Simulation summary

1. rhombohedral FePd₅ in R32, no. 155: OFR2 theoretical band gap 0.00 eV
2. trigonal Ga₅AlAs₄Sb₂ in P3m1, no. 156: r2SCAN0 theoretical band gap 1.23 eV
3. Sc9Al3O2 in P-3m1, -3.6% uniaxial strain along [11-20], other dimensions held: r²SCAN theoretical band gap 0.00 eV
4. MgMoN2 in P63/mmc, +1.5% biaxial strain in the (0001) plane: GW (G₀W₀@PBEsol) theoretical band gap 0.99 eV
5. cubic MgSnF₆ in Fm3̄m, no. 225: revPBE0 theoretical band gap 8.37 eV
6. tetragonal OCl₂ in I4₁/amd, no. 141, P = 2 GPa: HSEsol theoretical band gap 2.88 eV
7. tetragonal AuAlSiSe₄ in I4̄, no. 82: GGA-PBEsol theoretical band gap 1.35 eV
8. monoclinic K₂LaSbTe₃S in Pm, no. 6: mTASK theoretical band gap 2.25 eV